Calculations on monoclinic Ta$_2$NbGe$_3$Si$_3$ in C2, No. 5 (+1.5% strain along the [100] axis, no transverse cell relaxation) with PET-OMat-S (machine-learned potential) yield a strain energy per atom of 3.074 meV atom⁻¹ and a uniaxial normal stress (compression negative) of 4.120 GPa.

With SevenNet-0 (machine-learned potential), we obtain for trigonal lead germanide PbGe$_7$ in P3m1, No. 156 (uniaxial strain ε = -1% along [0001]) a strain energy per atom of 0.260 meV atom⁻¹ and a uniaxial normal stress (compression negative) of -0.333 GPa.